Simulation summary

hybrid DFT (HSE06) predicts that the (110) tetragonal Hf3RuPd2 surface in P4/mmm, tetragonal (t_film = 9.0 Å) has a computed band gap of 0.0 eV.
HSE12s gives neutral antisite germanium on the aluminum sublattice (Ge(Al)) in tetragonal CaPt2AlGe in P4/nmm, tetragonal (supercell of 30 atoms) a density of electronic states g(E) within roughly 0.4 eV on either side of the Fermi level of 0.442 states/eV per atom.
r2SCANh predicts that monoclinic InGa2BP4 in Pm, monoclinic has a computed band gap of 1.5 eV.
PET-OMAD-S (machine-learned potential) gives monoclinic Pd8AuSn2 in C2/m, monoclinic a Hill shear modulus of 44.05 GPa, a Young's modulus E in the Hill approximation of 121.2 GPa, a Poisson's ratio (Voigt–Reuss–Hill average) of 0.376, a polycrystalline longitudinal sound velocity of 4.238 km/s, a transverse elastic wave velocity in the polycrystal of 1.889 km/s and a Debye temperature (elastic) of 253.3 K.
BEEF-vdW predicts that a neutral germanium-site vacancy (V(Ge)) (8-fold site) in trigonal Ru3PtNi3Ge4 in P3m1, trigonal (pure-element reservoirs, 33-atom supercell) (remark: doubtful: it includes the strain energy of another functional's geometry) has a formation energy E_f of 2.5 eV.
DFT (LDA) gives the (11-20) surface of Ti4NiGaN2 in P-6m2 (7.4 Å film) a density of electronic states g(E) within roughly 0.2 eV on either side of the Fermi level of 0.721 states/eV per atom.
r2SCAN+rVV10 predicts that the (11-20) trigonal Ni3Ga2Al surface in P-3m1, trigonal (t_film = 8.1 Å) has a surface formation energy of 1.7 J/m2.
PBEsol+DMFT gives the (0001) surface of Ti3In2 in R-3m (4.9 Å film) a computed band gap of 0.0 eV.
hybrid DFT (HSE06) predicts that a potassium dopant on a barium site (K(Ba)) in tetragonal Ba2NiO4 in I4/mmm, tetragonal (K doping level: 10%) (remark: doubtful: the cell isn't fully relaxed) has a density of electronic states g(E) within roughly 0.4 eV on either side of the Fermi level of 0.020 states/eV per atom, a total magnetic moment per cell of 7 Bohr magnetons and a max. atomic spin moment m_s of 1.065 Bohr magnetons.
DFT (r2SCAN) predicts that rhombohedral Ga4Al3P2As5 in R3m, rhombohedral has a unit-cell edge length a of 3.969 Å and a c lattice constant of 68.03 Å.
DFT (LDA) predicts that cubic ordered FeSi0.75Ge0.25 in Im-3m, cubic (remark: doubtful) has a density of electronic states g(E) within roughly 0.4 eV on either side of the Fermi level of 0.492 states/eV per atom.
DFT (r2SCAN) gives a silicon dopant on an aluminum site (Si(Al)) in tetragonal Pt2CuAl in P4/mmm, tetragonal (Si doping level: 12.5%) (remark: doubtful: the k-mesh, or the interpolation on it, may be too coarse) a density of electronic states g(E) within roughly 0.4 eV on either side of the Fermi level of 0.206 states/eV per atom.
LDA (VWN) predicts that a zinc dopant on a nickel site (Zn(Ni)) (6-fold site) in cubic Ti4Ni7Ge6 in Im-3m, cubic (on 1 of 14 sublattice sites) has a density of electronic states g(E) within roughly 0.4 eV on either side of the Fermi level of 0.871 states/eV per atom.
DFT (PBEsol) predicts that a nickel dopant on a platinum site (Ni(Pt)) in hexagonal ZrPtSi in P63mc, hexagonal (on 1 of 12 sublattice sites) has a ΔE_sub of 0.7 eV.
DFT (PBEsol) predicts that a sulfur dopant on an oxygen site (S(O)) (next to 1 W) in wolframite-type MgWO4 in P2/c, monoclinic (on 1 of 16 sublattice sites) has a ΔE_sub of 4.3 eV.
DFT (r2SCAN) gives As substituting for Se (site 1 of 4) in Zn3Ga2Se6 in R3 (1 in 18) a computed widest band gap in the vicinity of the Fermi level of 1.488 eV and a computed ε(lowest unoccupied) − ε(highest occupied) of 0.000 eV.